Computed values

crystal	space group	system	functional	remark	result
Ga3InS4	R3m	NSP calculation	DFT (r2SCAN)	-	formation energy from the elements -0.7 eV/atom
HfScMgRb3O6	P-6c2	(0001) surface plane	r2SCAN+rVV10	-	VBM depth below vacuum (semi-local functional) 1.35 eV; electron affinity (semilocal DFT) -2.96 eV
CsAgZrS3	P21/m	-	DFT (r2SCAN)	-	crystallographic density D_x 4.49 g/cm^3; signed distance to the hull of all other phases (positive above) -23 meV/atom; cohesive energy 4.42 eV/atom
PdBaSi	P213	-	DFT (PBEsol)	-	K_0 70 GPa
BiSb3Te6	R3m	-	r2SCAN+D4	-	crystallographic density D_x 6.60 g/cm^3; signed distance to the hull of all other phases (positive above) -2 meV/atom
AgBiS2	P4/mmm	(102) surface	r2SCAN+rVV10	perhaps lowered by a distortion	surface energy γ 0.5 J m⁻²
Y2O2(CO3) (yttrium oxycarbonate)	Cmcm	-	DFT (r2SCAN)	-	modulus of elasticity in shear 57 GPa; Young's modulus 151 GPa
CaSrO2	R-3m	-	evGW0	-	calculated electronic band gap 6.2 eV